With rev-vdW-DF2, we obtain for CHCHCHCHCHC* → CHCCHCHCHC* + H* on Al/Ru-terminated RuAl(110) (remark: this method missed its lab check) an activation barrier from the adsorbed reactant of 0.60 eV.
With DFT (PBEsol), we obtain for Cu diffusion along the (20-21)[1-210] symmetric tilt grain boundary in hcp Ru (remark: the same calculation in r2SCAN missed its lab check) a migration barrier of the pair of substitutional Cu and a vacancy on Ru sites (along [1-210]) of 1.34 eV and a migration barrier of the pair of substitutional Cu and a vacancy on Ru sites (along [10-1-4]) of 2.73 eV.
Calculations on the pre-reactive complex in the gas-phase reaction of WF6 with Si(NH2)(OSiH3)3 to give W(NH2)F5 and SiF(OSiH3)3 (singlet; second reactant: a molecular model of an amino group on oxide; surface modeled: silicon oxynitride) with ωB97X-D3(BJ) yield an entropy at 298 K and 1 bar relative to the separated reactants of -197.4 J/(mol K) and a total Hirshfeld charge on the first reactant's atoms of -0.18 e.
Calculations on Hf incorporated on the Al sublattice in w-aluminum nitride (charge 0, spin 1/2, about Cs symmetry, nucleus: N with 3 Al at 1.87 to 1.90 Å and 1 Hf at 2.10 Å, 2.1 Å from the atom with the most spin) with DD-PBE0 on HSE06 geometries (remark: rough, as it's sensitive to the k-mesh) yield an isotropic ¹⁴N hyperfine coupling a of 4.60 MHz and an axial ¹⁴N hyperfine coupling b (A∥ = a + 2b) of 1.33 MHz.
Calculations on a Si dangling bond (backed by three O) with added H near the interface of SiO2 on Si0.5Ge0.5(001) strained to Si (3.2 Å into the amorphous SiO2 from interface 2) with HSE06 hybrid DFT (remark: one site in one model; shallow levels aren't counted; a lower structure may be missing) yield a stable charge across the gap of Si0.5Ge0.5 of 0.00 e.
With HSE06 on r2SCAN geometries, we obtain for an O atom (bonded to 1 In and 2 Ga; 2.89 Å from the defect) at interstitial H (charge -1; as H on metal; nearest metals In at 1.9 Å, In at 2.1 Å, Ga at 2.8 Å, In at 3.0 Å and Ga at 3.0 Å) in In-Ga-Zn oxide (amorphous, 1:4:1 metal atomic ratio) (remark: such values missed their lab check; a learned potential made the glass; usually not the lowest form at this charge) a quadrupole coupling C_Q of ¹⁷O of 5.29 MHz.
With optB88-vdW//rev-vdW-DF2, we obtain for the reaction AlH2(Cp)* → AlH2* + (Cp)* on Al/Cu-terminated θ-CuAl2(101) (remark: the same calculation in rev-vdW-DF2 missed its lab check; no saddle was found on the path) an energy of the proposed path's top above the adsorbed reactant of 0.56 eV and an energy of the proposed path's top relative to the gas-phase reactant of -0.97 eV.
With HSE06 on r2SCAN geometries, we obtain for a Ga atom (bonded to 5 O; 2.27 Å from the defect) at interstitial H (charge -1; as a hydroxyl; nearest metals Ga at 2.3 Å, Ga at 2.4 Å, In at 2.6 Å, In at 2.8 Å and Ga at 3.0 Å) in amorphous indium gallium oxide with an atomic In:Ga ratio of 2:1 (remark: such values missed their lab check; a learned potential made the glass; it may ionize in a larger cell; metals trap two of the electrons, and in HSE06 such forms are almost never as stable as charge +1; includes a lasting rearrangement of the glass) a quadrupole coupling C_Q of ⁷¹Ga of 16.1 MHz.
With r2SCAN on HSE06 geometries, we obtain for a vacancy on the O sublattice in IGZO (InGaZnO4) (P2/m, monoclinic) (Ga and Zn ordered in rows, charge +1, spin 1/2, on the O site with 3 In and 1 Zn at a mean 2.12 Å, about Cs symmetry, nucleus: O with 2 Ga at 1.90 Å and 1 Zn at 1.94 Å, 3.21 Å from the atom with the most spin) (remark: this charge is never the stable one) a quadrupole coupling eQVzz/h of ¹⁷O of 5.51 MHz and a net spin on the atom (in its Voronoi cell) of 0.026 electrons.
Calculations on interstitial H near the Si3N4/Si(111) interface (0.3 Å into the Si from interface 1, bonded to 1 N at charge +1, bonded to 1 Si at charge -1) with HSE06 hybrid DFT (remark: one site in one model; shallow levels aren't counted; its depth differs with its charge) yield a stable charge across the gap of Si of 1 e.
With HSE06 hybrid DFT, we obtain for an O vacancy near the interface of amorphous La2O3 on amorphous HfO2 (5.2 Å into the amorphous HfO2 from interface 2, at a site bonded to 3 Hf) (remark: one site in one model; the glass itself may hold the carrier; this method missed its lab check; includes rebonding) a vertical level above valence band of amorphous La2O3 (charge -1 to -2) of 4.96 eV, a relaxation energy after the vertical transition (charge -1 to -2) of 0.65 eV, a vertical level above valence band of amorphous La2O3 (charge -2 to -1) of 3.46 eV, a relaxation energy after the vertical transition (charge -2 to -1) of 0.85 eV and a mass-weighted displacement ΔQ between the charge states (-1/-2) of 5.5 amu^½ Å.
With PW6B95-D3(BJ)//ωB97X-D3(BJ), we obtain for the reactant complex of the gas-phase ligand exchange Ta(C2H5)F4 + Zn(C2H5)2 → Ta(C2H5)2F3 + Zn(C2H5)F (singlet) (remark: not checked against measurements) an enthalpy at 298 K relative to the separated reactants of -30.6 kJ/mol.
Calculations on Al incorporated on the Hf sublattice paired with Ta incorporated on the Hf sublattice in HZO (HfZrO4) (Pc, monoclinic) (an ordered alloy, in its lowest form at each charge) with HSE06 hybrid DFT (remark: the supercell may bias an open shell's anisotropy; not checked against measurements) yield a transition level above the valence band top at a hydrostatic volume change of -1.5% (0/-1) of 5.019 eV, a transition level above the valence band top at a hydrostatic volume change of +1.5% (0/-1) of 4.921 eV, a transition level above the valence band top at +2% biaxial strain in the (001) plane (0/-1) of 4.920 eV, a transition level above the valence band top at -1% strain under uniaxial stress along [100] (0/-1) of 4.935 eV and a transition level above the valence band top at +1% strain under uniaxial stress along [100] (0/-1) of 4.996 eV.
Calculations on the band of the antisymmetric deformation of CH3 bonded to C (mixed with the antisymmetric deformation of CH3 bonded to N; scissor of CH2 bonded to C and N; 5 modes per cell) at the reacting site before the step (O)2Hf(NEtMe)2* + H2O → (O)2Hf(NEtMe)(OH)* + HNEtMe (earlier: Hf(NEtMe)4 binds at O-H and loses NEtMe as HNEtMe, then the grafted group loses NEtMe as HNEtMe to another O-H) on amorphous SiO2 with 4.1 OH per nm² (1.5 nm² cell) with DFT (PBEsol) (remark: not checked against measurements; one small patch, and a learned potential made the glass; rough, from few k-points) yield an infrared intensity (per cell, summed over both in-plane directions) of 46 km/mol.
With r2SCAN meta-GGA, we obtain for an In atom (bonded to 5 O; 3.07 Å from the defect) at interstitial H (charge +1; as a hydroxyl; nearest metals In at 2.6 Å, In at 2.6 Å, Zn at 2.7 Å, Zn at 2.7 Å and In at 3.0 Å) in In-Ga-Zn oxide (amorphous, 5:1:6 metal atomic ratio) (remark: not checked against measurements; a learned potential made the glass; without the cell's charged background, about 0.2 eV higher per unit of positive charge; with the core hole its sign may differ) an initial-state In 1s binding-energy shift (relative to its element's mean in the defect-free film) of -0.15 eV and an initial-state In 1s binding-energy shift (relative to the same atom without the defect) of 0.21 eV.
With r2SCAN with a full core hole, we obtain for an O atom (of a hydroxyl; neighbours Zn at 1.98 Å (which has 4 O), Ga at 2.03 Å (5 O); H at 0.968 Å; 0.97 Å from the defect) at interstitial H (charge +1; as a hydroxyl; nearest metals Zn at 2.3 Å, Ga at 2.4 Å, Zn at 2.8 Å, Ga at 3.0 Å and Ga at 3.1 Å) in amorphous Ga-Zn oxide (Ga:Zn = 2:1) (1 eV broadening, energy scale calibrated to ZnO's measured peak) (remark: such values missed their lab check; a learned potential made the glass) an onset of the O K-edge absorption (where the cross-section reaches 0.25 Mb) of 533.38 eV, a centroid of the O K-edge absorption (over 528 to 548 eV) of 539.58 eV, a peak energy of the O K-edge absorption (1st of 3 peaks) of 535.5 eV, a peak energy of the O K-edge absorption (2nd of 3 peaks) of 540.1 eV and a peak energy of the O K-edge absorption (3rd of 3 peaks) of 545.2 eV.
Calculations on an O atom (bonded to 2 In and 2 Ga at 1.88 to 2.31 Å) in amorphous In-Ga oxide (In:Ga = 1:5) (defect-free, quenched sample 7) with r2SCAN with semicore states (remark: such values missed their lab check; a learned potential made the glass) yield a quadrupole coupling C_Q of ¹⁷O of -2.14 MHz.
Calculations on Ge–Ge bond scission by HF2⁻ in water for the germanium model cluster Ge(OH)F2–GeH3 (3 further explicit waters, etchant at 1 mol/L, an alternative to the lowest path found, associative path) with PBE0-D3(BJ)/SMD//B3LYP-D4 (remark: this method missed its lab check; rough, as a constrained structure stands in for a saddle; ωB97M-V's barriers for Ge and SiGe are far above those from measured etch rates) yield a Gibbs energy barrier at 25 °C (largest rise from the reactants or any minimum reached first) of 142.8 kJ/mol.
Calculations on the polar Pca2₁ phase of ZrO2 doped with C on 1.56% of anion sites and compensated by vacancies on 1.56% of O sites (stress-free, Zr32CO62 cell, uniform polarization reversal with oxygen crossing the cation planes, through Pbcm) with r2SCAN+rVV10 (remark: not checked against measurements) yield a switching barrier of 156.0 meV per formula unit, an energy of the reversed state relative to the start, with the dopants left in place of 0.1 meV per formula unit and a spontaneous polarization (half the charge switched along c) of 74.0 μC/cm².
Calculations on a Si vacancy with added 3 H near the interface of pseudomorphic Si0.5Ge0.5 on Si(001) (3.4 Å into the Si from interface 1) with HISS (remark: one site in one model; the defect moves or rebonds away from this site; not checked against measurements) yield a binding energy (positive if bound) relative to 3 free H atoms (charge -1 before and after) of 9.42 eV and a binding energy (positive if bound) relative to 3 free H atoms (Fermi level at mid-gap of Si0.5Ge0.5) of 9.63 eV.
With ωB97X-D3(BJ), we obtain for the reactant complex of the gas-phase reaction HfCp2Cl2 + cyclo[OSiH2OSiH2OSiH2] → Hf(OSiH2OSiH2OSiH2(cyclo[CHCHCHCHCH]))CpCl2 (singlet; second reactant: a molecular model of a siloxane ring of three Si; surface modeled: silica) a Hf-C distance (bond that the reaction breaks) of 2.49 Å, a Hf-C Mayer bond order (bond that the reaction breaks) of 1.85, a Si-O distance (bond that the reaction breaks) of 1.64 Å, a Si-O Mayer bond order (bond that the reaction breaks) of 1.13, a Hf-O distance (bond that the reaction forms) of 4.83 Å and a Hf-O Mayer bond order (bond that the reaction forms) of 0.00.
Calculations on one triplet O2 molecule in non-crystalline Y2Si2O7 with r2SCAN+rVV10 (remark: not checked against measurements; a learned potential made the glass; the search can miss sites where the gas takes an electron or reacts; in some cells a lower path may be missing, or what the saddle joins is unconfirmed, or the barrier is only a lower bound for its path, or the gas is partly an ion, which semilocal DFT favours, or some of the gas's spin passes to the glass, or one of the path's saddles is unconfirmed, so the barrier may be too low, or the top is approximate, as no saddle converged) yield a barrier to permeation (highest point of the easiest path through the glass, relative to the free gas, median over 5 cells) of 2.69 eV, a barrier to permeation with zero-point energy (highest point of the easiest path through the glass, relative to the free gas, median over 5 cells) of 2.74 eV, a barrier to diffusion (highest point of the easiest path through the glass, relative to the lowest site, median over 5 cells) of 2.49 eV and a barrier to diffusion with zero-point energy (highest point of the easiest path through the glass, relative to the lowest site, median over 5 cells) of 2.49 eV.
Calculations on SiH4 on Ru/Si-terminated RuSi(110) (CsCl type) with 14.4 F/nm² precoverage (0.97 nm² cell) with optB88-vdW//rev-vdW-DF2 (remark: the same calculation in rev-vdW-DF2 missed its lab check on clean surfaces; the surface itself rearranges; an adsorbed state may be short-lived; only a state on top of the layer, and a chemisorbed one may have been missed; it may split as it lands; the layer has a lower arrangement that the search missed; may include a further rebuilding of the surface; the layer is metastable) yield an adsorption energy (negative if bound) of -0.24 eV.
Calculations on the reaction B-N + HCl → B-Cl + H-N of one molecule with one B-N bond in amorphous sp²-BN (mean over 3 typical bonds) with rev-vdW-DF2 on r2SCAN+rVV10 geometries (remark: the same calculation in r2SCAN+rVV10 missed its lab check on reaction energies; the glass is a bond-switching model; many such bonds gave no path) yield a reaction energy (from the free gas and the empty glass, negative if favourable) of 0.39 eV.